[PET-OMat-S (machine-learned potential)] La2TaNb3Ru4 (C222): VRH shear modulus G = 34.94 GPa, polycrystalline Young's modulus (Hill) = 95.97 GPa, Poisson's ratio (Voigt–Reuss–Hill average) = 0.374, isotropic aggregate V_P = 4.399 km s⁻¹, aggregate shear-wave velocity V_S = 1.976 km s⁻¹, elastic-constant Debye temperature T_D = 239.8 K
[r2SCAN] PtO (P42/mmc): elastic-constant Debye temperature T_D = 257.9 K
[r2SCAN] NaLaVO4 (P4/nmm), -2.25% uniaxial strain along [001] (remark: not the ground state): lattice parameter along the a axis = 3.797 Å, unit-cell parameter c = 12.36 Å, ρ = 5.158 g/cm^3, average nearest-neighbor distance = 2.032 Å, shortest O–neighbor distance in the first coordination shell = 1.664 Å, distance from oxygen to the furthest atom in its first coordination sphere = 2.837 Å
[r2SCAN] Cd3HgSeTe3 (Amm2): average DOS within approximately ±0.2 eV of the Fermi level = 0.238 states/eV per atom
[r²SCAN+D3(BJ)] Cd4SnGeO8 (C2/m), +0.5% biaxial strain in the (010) plane: mean atomic volume = 13.2 Å³ per atom
[mBEEF] Rb2ZrClI3Br2 (Cm): formation energy per atom = -1.77 eV per atom
[r2SCAN] ZrNi5 (Cmmm): ρ = 8.848 g/cm^3, average nearest-neighbor distance = 2.492 Å, lattice parameter along the a axis = 3.665 Å, cell length b = 10.72 Å, unit-cell parameter c = 3.677 Å, mean Ni-site bond distance (CN = 12) = 2.566 Å
[SevenNet-0 (machine-learned potential)] ZnSc2SeS3 (Cm): formation energy per atom = -1.34 eV per atom
[rSCAN] CsRbIn2I4 (C2) (remark: doubtful: it includes the strain energy of another functional's geometry): formation energy per atom = -1.21 eV per atom
[PBEsol] ZrSi2CGe2 (Imm2): mean atomic volume = 18.4 Å³ per atom
[HSE06] Mg5Ag (R32), on the lattice of Mg5In: average DOS within approximately ±0.2 eV of the Fermi level = 0.273 states/eV per atom
[r2SCAN] CuMn2SnO6 (R3): mean atomic volume = 10.6 Å³ per atom
[EAM (force field)] TaPd6Al (P4/mmm) (remark: without LO-TO splitting): highest-frequency Γ mode without LO–TO splitting = 264 cm^-1
[r2SCAN] ZrCuGe (P-62m): ρ = 7.756 g/cm^3, average nearest-neighbor distance = 2.597 Å, lattice parameter along the a axis = 6.555 Å, unit-cell parameter c = 3.924 Å, mean Cu-site bond distance (CN = 12) = 2.825 Å
[TASK] BaSr2S3 (P-3m1): theoretical E_g^dir = 4.145 eV
[DD-RSH-CAM] Cs2LiAlCl6 (Fm-3m), on the lattice of Cs2LiScCl6: theoretical energy gap = 7.04 eV